Computed values

| crystal | space group | case | theory | remark | static dielectric constant | experimental value |
|---|---|---|---|---|---|---|
| tetragonal RbMgSb | P4/nmm | under 1 GPa | r2SCAN | - | 10.3 | - |
| double perovskite Ba2ScNbO6 | - | - | PBEsol | - | 52.9 | Ba2ScNbO6 (phase not stated): static permittivity = 35.7 (ceramic, microwave) |
| tetragonal LiYO2 | I41/amd | - | r2SCAN+D3(BJ)-ATM | - | 34.6 | - |
| tetragonal Zn2SiO4 | I-42d | under 9 GPa | PBEsol | - | 11.2 | Zn2SiO4 (willemite, R-3) at ambient pressure: static permittivity = 6.5 (ceramic, at microwave frequency) |
| monoclinic CsHSe | P2_1/m | - | r2SCAN | - | 5.9 | - |
| KInSe2 | P-3m1 | - | r2SCAN | - | 13.5 | - |
| monoclinic Ga2Hf2O7 | C2/m | - | PBEsol | - | 20.6 | - |
| trigonal MgZn2F6 | P-31m | under 16 GPa | r2SCAN | - | 6.8 | - |
| monoclinic Si3CN4 | Pm | - | r2SCAN | - | 8.5 | - |
| monoclinic SnGe2S6 | C2/c | constrained to the SnGe2Se6 lattice | PBEsol | - | 9.4 | - |
| monoclinic SrInClBr2 | P2_1/m | under biaxial strain of +2.4% in the (001) plane | r2SCAN | - | 10.9 | - |
| cotunnite-type ZrO2 | Pnma | - | PBEsol | - | 26.8 | ZrO2 (phase not stated): static permittivity = 25 (gate dielectric) |
| monoclinic LaAuS3 | P2_1/m | - | PBEsol | doubtful | 14.1 | - |
| GaTaO4 | Cmmm | - | PBEsol | - | 39.6 | - |
| orthorhombic TeO2 | Fdd2 | - | PBEsol | - | 18.8 | TeO2 (paratellurite, P41212): static permittivity = 23.44 (single crystal, 300 K) |
| tetragonal CsLiSe | P4/nmm | - | PBEsol | - | 9.2 | - |